Calculated properties

Calculations on a dilute P solute in γ1-Cu₉Ga₄ with DFT-r2SCAN (remark: it replaces Cu) yield a solution energy referenced to the solute chemical potential at saturation of 1.06 eV and a misfit volume ΔV of 2.3 Å³ per solute atom.
Calculations on tetragonal Mg₅TeSe₄(1110) surface [I-4m2] (terminated by Mg₅TeSe₄ over Mg₅TeSe₄, from the bulk band edges) with DFT-HSE06 yield an E_vac − E_VBM of 6.12 eV.
With r2SCAN+rVV10 with HSE06 band edges, we obtain for Se on Te's site in In2TeSe2 [I41md] (in the growth that favours it most) a formation energy at the VBM for charge state +1 of 0.16 eV, a formation energy at the VBM for charge state 0 of 0.22 eV, a formation energy at the VBM for charge state -1 of 2.81 eV and a formation energy at the VBM for charge state -2 of 4.66 eV.
Calculations on a titanium-on-indium substitution in rhombohedral indium gallium zinc oxide [R3m] with r2SCAN with HSE06 band edges (remark: further charges may be stable) yield a zero-phonon line for hole capture in charge state 0 of 2.80 eV, a Franck–Condon shift for hole capture at charge 0 of 0.75 eV, a mean phonon energy Eph for capture of a hole by the 0 charge state of 65 meV, a lower bound on the Huang–Rhys factor S for hole capture in charge state 0 of 11.7, a classical barrier ΔEb for non-radiative hole capture in the 0 charge state of 1.39 eV and a luminescence band maximum for radiative capture of a hole by the defect with charge 0 of 2.05 eV.
Calculations on a germanium vacancy in stannite copper cadmium germanium selenide (in the growth that favours it most) with r2SCAN with HSE06 band edges yield a defect formation energy at mid-gap of 3.19 eV.
With r2SCAN+rVV10, we obtain for hexagonal manganese disulfide [P6₃mc] an exfoliation energy normalised by in-plane area of 19.6 meV Å⁻², a per-atom exfoliation energy of 63 meV atom⁻¹, an ionisation energy of the monolayer of 5.94 eV, a monolayer electron affinity χ of 5.33 eV and a monolayer thickness between outermost atomic centers of 2.70 angstrom.
With DFT-HSE06, we obtain for a random alloy of Al0.75Mo0.25P [F-43m] a theoretical band gap of 0.51 eV.
Calculations on a nitrogen-on-oxygen substitution in monoclinic zinc pyroarsenate [C2/c] (site 8f at 0.13 0.5 0.77) with DFT-HSE06 yield a charge-state transition level (+/0) referenced to the VBM of 1.24 eV, a donor ionization energy (+/0) of 2.96 eV, an acceptor ionization energy (0/-) of 1.64 eV and a charge-state transition level (0/-) under the CBM of 2.55 eV.
With DFT-HSE06, we obtain for orthorhombic Mg₃SeS₂(103) surface [Immm] (terminated by Mg₃SeS₂ over Mg₃SeS₂, from the bulk band edges) an electron affinity of 2.41 eV.
Calculations on rhombohedral MgCd₄S₅(01-120) surface [R3m] (terminated by MgCd₄S₅ over MgCd₄S₅, from the bulk band edges) with DFT-HSE06 yield an E_vac − E_VBM of 6.59 eV.
With DFT-r2SCAN, we obtain for Al on Hf's site next to Al on Hf's site in HfZrO4 [Pc] (an ordered alloy) a metastable charge-state transition level (-/2-) referenced to the VBM of 0.64 eV.
Calculations on Cu migration by the vacancy mechanism in Cu3AsS4 [Pmn21] (charge: 1, path: the easiest) with HSE06 on a learned potential's paths yield an activation barrier for hopping of 0.77 eV.
Calculations on an interstitial hydrogen atom in monoclinic InAlTe₃ [Cc] (in the growth that favours it most) with r2SCAN+rVV10 with HSE06 band edges yield a formation energy at the VBM for charge state +1 of 0.62 eV, a formation energy at the VBM for charge state -1 of 2.23 eV, a formation energy at the VBM for charge state -2 of 4.40 eV and a formation energy at the VBM for charge state -3 of 5.94 eV.
With r2SCAN+U, we obtain for trigonal NiAs₂O₆(0001) surface [P-31m] (terminated by a half-occupied layer of Ni over 3 O, from the bulk band edges) an electron affinity of 3.54 eV.
Calculations on a magnesium-on-aluminum substitution complexed with a silicon-on-aluminum substitution in wurtzite aluminum nitride [P6₃mc] with PBE0 yield a binding energy of the complex (Mg_Al[0] + Si_Al[+] ⇌ (Mg_Al–Si_Al)[+], isolated defects minus complex) of 0.21 eV and a binding energy of the complex (Mg_Al[-] + Si_Al[+] ⇌ (Mg_Al–Si_Al)[0], isolated defects minus complex) of 0.67 eV.
Calculations on the (110) surface of Cu2Al2Te3Se [C2] (ending in Cu over Te, from the bulk band edges) with r2SCAN+rVV10 yield an electron affinity of 3.53 eV.